Calculated properties

V2Y2O3S2 in I4/mmm was studied in r2SCANh, where its theoretical energy band gap equals 1.54 eV.